Computed values

optB88-vdW run on PtPdGeSi in P21/m, -1% biaxial strain in the (100) plane finished: density of electronic states g(E) within roughly 0.2 eV on either side of the Fermi level = 0.271 states/eV per atom, total energy per atom referenced to zero strain = 1.597 meV/atom, average in-plane normal stress (+ tensile, − compressive) = -1.729 GPa
DFT-LDA run on WRu3 in P2/m, on the lattice of WMo3 finished: density of electronic states g(E) within roughly 0.2 eV on either side of the Fermi level = 0.963 states/eV per atom, mean Fermi velocity ⟨vF⟩ = 3.327 10⁵ m/s
GGA-PBE run on AgMg2Li in Fm-3m finished: density of electronic states g(E) within roughly 0.2 eV on either side of the Fermi level = 0.343 states/eV per atom, mean Fermi velocity ⟨vF⟩ = 10.37 10⁵ m/s
optB88-vdW run on ordered Ta0.6Nb0.4N in Amm2, +1% biaxial strain in the (001) plane finished: density of electronic states g(E) within roughly 0.2 eV on either side of the Fermi level = 0.055 states/eV per atom